DFT results

Within Slack's formula on r2SCAN+rVV10's elastic constants, MgZnTeSe (R3m, No. 160) is found to have a lattice thermal conductivity at 300 K by Slack's formula of 2.88 W/(m K). LaTa4O12 (Im-3m, No. 229) was studied in r2SCAN, from the Fermi surface, where its mean plasma frequency equals 0.54 eV. nickel stannate (R-3, No. 148) was studied in DFT-r2SCAN (remark: without scattering by spins), where its lattice thermal conductivity along a at 300 K by the Boltzmann equation in r2SCAN equals 13.16 W/(m K), its lattice thermal conductivity along b at 300 K by the Boltzmann equation in r2SCAN equals 13.16 W/(m K), its lattice thermal conductivity along c at 300 K by the Boltzmann equation in r2SCAN equals 14.35 W/(m K), its mean lattice thermal conductivity with one isotope of each element at 300 K by the Boltzmann equation in r2SCAN equals 13.85 W/(m K) and its lattice thermal conductivity in its best direction at 300 K by the Boltzmann equation in r2SCAN equals 14.35 W/(m K). Ba2Sn3O8 (P63mc) was studied in DFT-r2SCAN, where its bulk modulus equals 94 GPa. Within fully quasi-harmonic phonons in HSE06 (with r2SCAN's k-mesh correction), Ti2Si (I4/mcm) is found to have a mean linear thermal expansion at 300 K in the full quasi-harmonic approximation by HSE06 of 7.6 10⁻⁶/K. ordered Sc0.25Ga0.75N (Cm, No. 8) was studied in G0W0 with spin-orbit coupling, where its computed band gap equals 3.50 eV. Within DFT-r2SCAN, vanadium aluminum carbide MAX phase (P63/mmc, No. 194) is found to have a resistivity at 300 K of a square wire 8 nm wide in r2SCAN, with any correction for spin-orbit coupling of 22.0 μΩ cm, a Drude lifetime of the electrons at 300 K in r2SCAN, with any correction for spin-orbit coupling of 15.6 fs, a phonon-limited resistivity at 77 K by Ziman's formula in r2SCAN, with any correction for spin-orbit coupling of 1.08 μΩ cm, a plasma energy in r2SCAN, with any correction for spin-orbit coupling of 4.11 eV, a rise of the phonon-limited resistivity with temperature at 300 K of 0.458 % per K and a ratio of the highest to the lowest resistivity by direction in r2SCAN, with any correction for spin-orbit coupling of 4.44. Lu3CO2 (C2/c) was studied in DFT-r2SCAN, where its magnetic moment equals 0.00 μB per atom. CuIn2AsTe2 (I-4m2) was studied in r2SCAN+rVV10, where its lattice thermal conductivity along a at 300 K by the Boltzmann equation in r2SCAN equals 9.74 W/(m K), its lattice thermal conductivity along b at 300 K by the Boltzmann equation in r2SCAN equals 9.74 W/(m K), its lattice thermal conductivity along c at 300 K by the Boltzmann equation in r2SCAN equals 6.48 W/(m K), its free path beyond which half of the heat is carried at 300 K by the Boltzmann equation in r2SCAN equals 130.8 nm, its mean lattice thermal conductivity with one isotope of each element at 300 K by the Boltzmann equation in r2SCAN equals 8.73 W/(m K) and its share of the heat-carrying phonons' scattering that is by four-phonon collisions at 300 K by the Boltzmann equation in r2SCAN equals 18.3 %. Within DFT-r2SCAN, ordered Sr0.2Ca0.8O (C2/m, No. 12) is found to have a bulk modulus of 110 GPa. murdochite-type Ni6MnO8 (Fm-3m) was studied in r2SCAN+U (remark: without scattering by spins), where its lattice thermal conductivity along a at 300 K by the Boltzmann equation in r2SCAN+U equals 16.65 W/(m K), its lattice thermal conductivity along b at 300 K by the Boltzmann equation in r2SCAN+U equals 16.65 W/(m K), its lattice thermal conductivity along c at 300 K by the Boltzmann equation in r2SCAN+U equals 16.65 W/(m K), its lattice thermal conductivity in its best direction at 300 K by the Boltzmann equation in r2SCAN+U equals 16.65 W/(m K) and its mean lattice thermal conductivity with one isotope of each element at 300 K by the Boltzmann equation in r2SCAN+U equals 16.95 W/(m K). Cs2RbErO3 (C2/m, No. 12) was studied in a thermal average over PBEsol's bands (fitted to HSE06's), where its electrons' conductivity mass on HSE06's bands equals 0.462 mₑ. Within DFT-r2SCAN, a (010) slab of CdBeSe2 (Pna21, No. 33) is found to have an ionization energy of 6.13 eV. Within DFT-r2SCAN, MgAs2O4 (P42/mbc, No. 135) is found to have a bulk modulus of 63 GPa. Sc2Ga2S (R-3m, No. 166) was studied in DFT-r2SCAN, where its redness a* less yellowness b* equals -11.3. orthorhombic perovskite calcium ruthenium trioxide was studied in DFT (LDA), where its reflectance at 58.4 nm by TDDFT equals 7.2 %, its reflectance at 30.4 nm by TDDFT equals 3.21 %, its depth of absorption at 58.4 nm by TDDFT equals 8.3 nm and its depth of absorption at 30.4 nm by TDDFT equals 11.9 nm.